Simulation summary

formula & symmetry & system & functional & remark & result \\
\hline
tetradymite Bi2Te2S & - & sheet, 2L & PBEsol & - & E_vac − E_CBM 4.66 eV \\
Zn4SnGeSi2N8 & P1, #1 & - & PET-OMAD-S (machine-learned potential) & - & ΔEf -0.54 eV/atom \\
Li2TaNbO6 & R3 & neutral Nb vacancy, 40-atom cell & HSEsol & - & calculated largest spacing between adjacent energy levels near the Fermi level 1.622 eV; calculated ε(lowest unoccupied) − ε(highest occupied) 0.000 eV; net μ_spin per cell 5 μB; largest local magnetic moment (spin contribution) 0.988 μB \\
HfSnO4 & C2/m & (110) surface, 11.3 Å film & HSE06@PBE & - & calculated electronic band gap 4.09 eV \\
NiH & Fm-3m & (001) surface, 5.6 Å film & PBEsol & - & γ_surf 1.57 J m-2 \\
WIrO4 & P21/c, #14 & - & PBE & - & minimum nearest-neighbour distance 1.952 Å \\
Li3AuH4O4 & Cm, #8 & sheet, 2L & rSCAN & doubtful & IP 4.19 eV \\
YbTlSSe & R3m, #160 & - & PBE & doubtful & DOS within ~0.2 eV of EF 0.648 states/eV per atom; average band velocity magnitude at EF 2.730 10⁵ m/s \\
Cs2HfF6 & P-3m1, #164 & - & PBE & - & static k value 9.2 \\
YScInN3 & I4mm & (110) surface, 9.4 Å film & r2SCAN & - & IP 3.77 eV \\
CdPb & P-6m2 & (11-20) surface, 8.5 Å film & PET-OMat-S (machine-learned potential) & - & γ_surf 0.27 J m-2 \\
PdNiSi2 & Pmc21, #26 & (010) surface plane, 17.5 Å thick layer & PBE & - & work function Φ 4.36 eV \\
NbMo & Cmmm, #65 & (100) surface plane, 8.1 Å thick layer & PBE & - & work function Φ 3.76 eV \\
As3N5 & Imm2, #44 & - & PBEsol & - & average electron effective mass 0.23 m_0 \\
PbBr2 & P63mc, #186 & sheet, 3L & rev-vdW-DF2 & - & cleavage energy Ecl 0.18 J m-2 \\
Ag2PdSn & Pmmn, #59 & (001) surface plane, 10.3 Å thick layer & LDA & - & work function Φ 4.85 eV \\